hexagonal HfRuSb (space group P-62m, #189) was studied in r²SCAN, where its volume equals 18.6 Å³/atom.

Within r²SCAN, tetragonal K2Cu2ZnO4 (space group I4/mmm, #139) is found to have a density of 3.73 g/cm³, an energy above competing phases of 148 meV/atom and a cohesive energy of 3.58 eV/atom.